Simulation summary

crystal	case	functional	remark	result
the gas-phase reaction MoCp2 + SiH(OSiH3)3 → MoH(Si(OSiH3)3)Cp2	second reactant: a molecular model of a hydride; surface modeled: silica	ωB97M-V//ωB97X-D3(BJ)	not checked against measurements; spin-contaminated	singlet TS enthalpy relative to isolated reactants (T = 298 K) 16.4 kJ/mol
reaction of MoOCl₄ with CH₃SH to form MoO(CH₃S)Cl₃ and HCl in the gas phase	-	CCSD(T)//ωB97X-D3(BJ)	the same calculation in ωB97M-V missed its lab check on activation energies; its basis overbinds saddles with such heavy atoms, so the barrier is probably too low	singlet TS enthalpy relative to isolated reactants (T = 298 K) 8.0 kJ/mol
gas-phase abstraction Sc(Me-amd)3 + H → Sc(CH3NC(CH3)NCH2)(Me-amd)2 + H2	Me-amd: N,N'-dimethylacetamidinate	ωB97M-V//ωB97X-D3(BJ)	this method missed its lab check on activation energies	enthalpy barrier at 298 K with respect to the free reactants on the doublet potential energy surface 6.2 kJ/mol
the gas-phase protolysis Ta(CH3)3Cl2 + CH3SH → Ta(CH3S)(CH3)2Cl2 + CH4	-	CCSD(T)//ωB97X-D3(BJ)	the same calculation in ωB97M-V missed its lab check on activation energies; its basis overbinds saddles with such heavy atoms, so the barrier is probably too low	singlet TS enthalpy relative to isolated reactants (T = 298 K) 50.9 kJ/mol